Simulation summary

compound  symmetry  system  method  remark  result
FeSi  P6$_3$/mmc, No. 194  NiAs-type input structure  vdW-DF  -  average DOS within approximately ±0.2 eV of the Fermi level 1.044 states/eV per atom; ⟨v$_F$⟩ 3.324 10⁵ m/s; relative energy E$_{rel}$ (reference: P213 structure) 162.2 meV/atom
TaNb$_2$CO$_2$  Cm, No. 8  uniaxial [010] strain of +1%  DFT (PBE)  -  average DOS within approximately ±0.2 eV of the Fermi level 0.519 states/eV per atom; elastic strain energy 1.051 meV/atom; σ (uniaxial, tension positive) 3.208 GPa
delta-WN  P-6m2  -  rSCAN  -  average DOS within approximately ±0.2 eV of the Fermi level 0.495 states/eV per atom; ⟨v$_F$⟩ 7.280 10⁵ m/s
Ta$_2$NbCN$_2$  Amm2, No. 38  -  AM05  -  average DOS within approximately ±0.2 eV of the Fermi level 0.238 states/eV per atom
NbWMo  P3m1  -  DFT (PBE)  -  average DOS within approximately ±0.2 eV of the Fermi level 0.478 states/eV per atom; ⟨v$_F$⟩ 8.209 10⁵ m/s
AgBi2  P6/mmm  -  DFT (PBEsol)  -  average DOS within approximately ±0.2 eV of the Fermi level 0.455 states/eV per atom; ⟨v$_F$⟩ 9.049 10⁵ m/s
KLaRu2O6  Imm2  -  TPSS  -  average DOS within approximately ±0.2 eV of the Fermi level 0.312 states/eV per atom; degree of spin polarisation around E$_F$ -67.66 %; largest atomic spin magnetic moment 1.358 μ_B
TiHfSiGe  Pmmm  on the lattice of TiNbSiGe  DFT (PBE)  -  average DOS within approximately ±0.2 eV of the Fermi level 0.556 states/eV per atom
Sc$_4$CN$_3$  Pm$\bar{3}$m, No. 221  -  TPSS  -  average DOS within approximately ±0.2 eV of the Fermi level 0.237 states/eV per atom
ordered FeSe$_{0.5}$Te$_{0.5}$  P$\bar{6}$m2, No. 187  uniaxial [1$\bar{1}$00] strain of +3%  DFT (PBEsol)  -  average DOS within approximately ±0.2 eV of the Fermi level 0.989 states/eV per atom; degree of spin polarisation around E$_F$ -29.40 %; largest atomic spin magnetic moment 1.752 μ_B; elastic strain energy 4.617 meV/atom; σ (uniaxial, tension positive) 3.137 GPa
K$_2$Ge$_2$CS  P3m1, No. 156  using the K$_2$Sn$_2$CS cell parameters  r2SCAN meta-GGA  -  average DOS within approximately ±0.2 eV of the Fermi level 0.598 states/eV per atom
NiInSi  I4mm  -  rev-vdW-DF2  -  average DOS within approximately ±0.2 eV of the Fermi level 0.534 states/eV per atom; ⟨v$_F$⟩ 7.826 10⁵ m/s
W$_2$VS$_3$Se$_3$  -  2D form  DFT (PBE)  -  average DOS within approximately ±0.2 eV of the Fermi level 0.325 states/eV per atom; degree of spin polarisation around E$_F$ -0.34 %; largest atomic spin magnetic moment 0.531 μ_B
EuIn2Si2  P4mm  +1.2% uniaxial strain along [001]  DFT (PBEsol)  doubtful: the k-mesh, or the interpolation on it, may be too coarse  average DOS within approximately ±0.2 eV of the Fermi level 0.448 states/eV per atom; degree of spin polarisation around E$_F$ 52.99 %
Sn$_2$Si$_3$C$_2$Ge$_3$  R3m, No. 160  biaxial ε$_∥$ = +1.2%, (0001) plane  DFT (PBE)  -  average DOS within approximately ±0.2 eV of the Fermi level 0.071 states/eV per atom; elastic strain energy 2.687 meV/atom; mean biaxial stress (tension positive) 1.919 GPa
rock-salt LaSb  Fm-3m  -1% biaxial strain in the (001) plane  WC+SOC  doubtful  average DOS within approximately ±0.2 eV of the Fermi level 0.157 states/eV per atom
TaMoCo$_6$  P4/mmm, No. 123  biaxial ε$_∥$ = +4.5%, (001) plane  DFT-LDA  -  average DOS within approximately ±0.2 eV of the Fermi level 1.061 states/eV per atom; degree of spin polarisation around E$_F$ -19.86 %; largest atomic spin magnetic moment 0.524 μ_B
NaCuO$_4$  Amm2, No. 38  -  DFT (PBEsol)  -  average DOS within approximately ±0.2 eV of the Fermi level 0.607 states/eV per atom
LuCo4Ni  P-6m2  -  DFT (PBE)  -  average DOS within approximately ±0.2 eV of the Fermi level 1.400 states/eV per atom; degree of spin polarisation around E$_F$ -76.13 %; largest atomic spin magnetic moment 1.524 μ_B
ordered CuSe$_{0.25}$Te$_{0.75}$  P4mm, No. 99  -  LDA (VWN)  -  average DOS within approximately ±0.2 eV of the Fermi level 0.548 states/eV per atom
Ti  P6/mmm, No. 191  -  DFT (PBE)  doubtful: the average over energy may be far from the value at the Fermi level itself, and can even change the other way  average DOS within approximately ±0.2 eV of the Fermi level 0.980 states/eV per atom
beta-Sn  -  -2.4% strain along [110], no Poisson relaxation  PBE+D3(BJ)  -  average DOS within approximately ±0.2 eV of the Fermi level 0.455 states/eV per atom; ⟨v$_F$⟩ 13.01 10⁵ m/s; elastic strain energy 5.257 meV/atom; σ (uniaxial, tension positive) -2.466 GPa
SnZnO$_2$  P$\bar{6}$m2, No. 187  -  r2SCAN meta-GGA  -  average DOS within approximately ±0.2 eV of the Fermi level 0.176 states/eV per atom; ⟨v$_F$⟩ 5.360 10⁵ m/s
Ta$_3$Mo  P4/mmm, No. 123  biaxial ε$_∥$ = -0.75%, (001) plane  DFT-LDA  -  average DOS within approximately ±0.2 eV of the Fermi level 1.082 states/eV per atom; elastic strain energy 1.966 meV/atom; mean biaxial stress (tension positive) -2.576 GPa